crystal; space group; functional; result
LaCoZn2Ga; P4/mmm, No. 123; r2SCAN meta-GGA; "mean Bader atomic volume of lanthanum 23.7 Å^3; mean Bader atomic volume of cobalt 14.9 Å^3; mean Bader atomic volume of zinc 18.5 Å^3; mean Bader atomic volume of gallium 20.4 Å^3"
CrVSe4; P2/m, No. 10; r2SCAN+rVV10; "mean Bader atomic volume of chromium 9.9 Å^3; mean Bader atomic volume of vanadium 9.6 Å^3; mean Bader atomic volume of selenium 26.4 Å^3"
Na2SrCaCl6; R3, No. 146; r2SCAN+rVV10; "mean Bader atomic volume of sodium 9.2 Å^3; mean Bader atomic volume of strontium 19.0 Å^3; mean Bader atomic volume of calcium 13.4 Å^3; mean Bader atomic volume of chlorine 35.8 Å^3"
Rb2CuHgCl6; I4/mmm, No. 139; r2SCAN+U+rVV10; "mean Bader atomic volume of rubidium 29.0 Å^3; mean Bader atomic volume of copper 10.7 Å^3; mean Bader atomic volume of mercury 19.6 Å^3; mean Bader atomic volume of chlorine 29.9 Å^3"
Sc2AgIn3; Pmm2; r2SCAN meta-GGA; "mean Bader atomic volume of scandium 13.8 Å^3; mean Bader atomic volume of silver 24.0 Å^3; mean Bader atomic volume of indium 26.5 Å^3"
CeMgSi2; I4_1/amd, No. 141; r2SCAN meta-GGA; "mean Bader atomic volume of cerium 22.1 Å^3; mean Bader atomic volume of magnesium 8.2 Å^3; mean Bader atomic volume of silicon 26.7 Å^3"
Mg2AgIn2; Amm2, No. 38; r2SCAN meta-GGA; "mean Bader atomic volume of magnesium 8.0 Å^3; mean Bader atomic volume of silver 27.1 Å^3; mean Bader atomic volume of indium 32.7 Å^3"
Rb2Bi2NpS6; C2/m, No. 12; r2SCAN+rVV10; "mean Bader atomic volume of rubidium 28.7 Å^3; mean Bader atomic volume of bismuth 22.1 Å^3; mean Bader atomic volume of neptunium 19.3 Å^3; mean Bader atomic volume of sulfur 32.8 Å^3"
La2CoSi2; C2/m, No. 12; r2SCAN meta-GGA; "mean Bader atomic volume of lanthanum 23.2 Å^3; mean Bader atomic volume of cobalt 18.5 Å^3; mean Bader atomic volume of silicon 24.4 Å^3"
Pd2PtZn3; P4/mmm; r2SCAN meta-GGA; "mean Bader atomic volume of palladium 16.6 Å^3; mean Bader atomic volume of platinum 18.4 Å^3; mean Bader atomic volume of zinc 10.8 Å^3"
BiZr4N2S; P-6m2, No. 187; r2SCAN meta-GGA; "mean Bader atomic volume of bismuth 29.4 Å^3; mean Bader atomic volume of zirconium 13.8 Å^3; mean Bader atomic volume of nitrogen 13.1 Å^3; mean Bader atomic volume of sulfur 21.7 Å^3"
Rb2NbBr6; I4/mmm, No. 139; r2SCAN+rVV10; "mean Bader atomic volume of rubidium 28.7 Å^3; mean Bader atomic volume of niobium 13.2 Å^3; mean Bader atomic volume of bromine 36.5 Å^3"
MnPd8Ga2; C2/m, No. 12; r2SCAN meta-GGA; "mean Bader atomic volume of manganese 11.2 Å^3; mean Bader atomic volume of palladium 16.1 Å^3; mean Bader atomic volume of gallium 11.3 Å^3"
PSF3; P21/c; r2SCAN+rVV10; "mean Bader atomic volume of phosphorus 4.8 Å^3; mean Bader atomic volume of sulfur 36.8 Å^3; mean Bader atomic volume of fluorine 16.0 Å^3"
Y3ZrCo8; R3m; r2SCAN meta-GGA; "mean Bader atomic volume of yttrium 14.2 Å^3; mean Bader atomic volume of zirconium 14.7 Å^3; mean Bader atomic volume of cobalt 15.3 Å^3"
YbFe4Ge2; P4_2/mnm, No. 136; r2SCAN meta-GGA; "mean Bader atomic volume of ytterbium 15.6 Å^3; mean Bader atomic volume of iron 13.2 Å^3; mean Bader atomic volume of germanium 18.9 Å^3"